A surface Hf atom (bonded to 6 O, and to N of the adsorbate; 3.2 Å below the adsorbate-free surface's top heavy atom) beside intact adsorbed MeNH2 on am-HfO2 with a surface OH concentration of 6.7 per nm² (areal coverage of 0.84 per square nanometer) was studied in r²SCAN on r²SCAN+rVV10 geometries (remark: one small patch, and a learned potential made the glass), where its Bader effective charge of hafnium in the ground state equals 2.62 e and its atoms-in-molecules (AIM) charge on Hf with the core vacancy present and its charge counted equals 2.76 e.